Computed values

Formula & Space group & System & Theory & Remark & Scandium-45 isotropic hyperfine constant [MHz] & (A_∥ − a_iso)/2 for the ⁴⁵Sc nucleus [MHz] \\
\hline
monoclinic hafnium(IV) oxide & P2_1/c & indium–scandium defect pair (In_Hf–Sc_Hf), charge -1, spin 1/2, about C1 symmetry, nucleus: Sc with 7 O at 2.09 to 2.26 Å, part of the defect, 2.1 Å from the atom with the most spin & r2SCAN on HSE06 geometries & transition-metal guests' couplings missed their lab check; a lower, rearranged state exists & -17.5 & -0.55 \\